{"compound": "wurtzite GaN", "space_group": "P63mc", "system": "Ca on Ga's site next to Si on Ga's site, charge 0, atom: N with 1 Si at 1.72 Å, 2 Ga at 1.95 to 1.96 Å and 1 Ca at 2.26 Å, 1.7 Å from the defect", "method": "r²SCAN ΔSCF", "remark": "such values missed their lab check", "core-level N 1s binding-energy shift (relative to the perfect crystal) [eV]": -0.31, "initial-state part of the N 1s shift (relative to the perfect crystal) [eV]": -0.60, "final-state (screening) part of the N 1s shift (relative to the perfect crystal) [eV]": 0.29}